Simulation summary

- Al4In2N5As (space group P3m1), substitutional Er on the In site (site 2 of 2), substitution level 1/8: MS-PBEl (remark: doubtful) M$_{tot}$ per cell 2.875 Bohr magnetons, largest atomic spin magnetic moment 2.753 Bohr magnetons